DFT results

At the RPBE on r2SCAN geometries level, migration of the Ru interstitial in Ti (space group P63/mmc) (remark: the same calculation in r2SCAN missed its lab check) shows a maximum saddle-point energy along the path, referenced to the guest atom on a substitutional site of 1.66 eV.

According to RPBE on r2SCAN geometries, migration of the Ir interstitial in Ta (space group Im-3m) (remark: the same calculation in r2SCAN missed its lab check) has a maximum saddle-point energy along the path, referenced to the guest atom on a substitutional site of 4.46 eV.

According to optB86b-vdW on r2SCAN geometries, migration of the Ir interstitial in Zr (space group P63/mmc) (remark: the same calculation in r2SCAN missed its lab check; a lower path may be missing) has a maximum saddle-point energy along the path, referenced to the guest atom on a substitutional site of 1.24 eV.